DFT results

We ran r2SCAN meta-GGA on trigonal K3Sb2Cl9 in P321 (ε_biax = +3% in the (0001) plane) and found that its mean electron mass is 0.96 m_e. When hexagonal Rb5AgTe3 in P-62m (pressurized to 1 GPa) is calculated with DFT (PBEsol), the mean electron mass is 0.24 m_e. When orthorhombic ordered Mg0.4Hg0.6O in Imm2 is calculated with DFT (PBEsol) (remark: doubtful: the gap is so narrow that the bands may be inverted), the mean electron mass is 0.28 m_e. When rhombohedral PbCdS2 in R-3m (lattice parameters set to PbCdSe2 values) is calculated with DFT (PBEsol) (remark: doubtful), the mean electron mass is 0.24 m_e. When a nanosheet of WMoS3Se (uniaxial strain εyy = +1.6%, y in-plane and ⊥ shortest lattice vector) is calculated with DFT (PBEsol), the mean electron mass is 0.40 m_e. We ran DFT (PBE) on Sr2TiHfO6 in I4/m (remark: doubtful) and found that its mean electron mass is 0.83 m_e. When trigonal WMoSeTe3 in P3m1 (ε_biax = +1% in the (0001) plane) is calculated with DFT-LDA, the mean electron mass is 0.80 m_e. We ran DFT (PBEsol) on GaAl3O6 in R3 (+3% shear strain between [11-20] and [1-100]) and found that its mean electron mass is 0.38 m_e. We ran PBE+D4 on monoclinic Cs2LiGaH4F2 in C2/m (under uniaxial strain of +2% in the [001] direction) and found that its mean electron mass is 0.60 m_e. We ran DFT (PBEsol) on monoclinic Hf2Zr2S7Se in Cm (remark: doubtful: the gap is so narrow that the bands may be inverted) and found that its mean electron mass is 0.21 m_e. When orthorhombic PbZrO3 in Amm2 (+2% (001) biaxial strain, out-of-plane dimension fixed) is calculated with DFT-LDA, the mean electron mass is 0.34 m_e. When a nanosheet of BiSbTe3 (in-plane εxx = εyy = -3%) is calculated with PBE+D3, the mean electron mass is 0.11 m_e.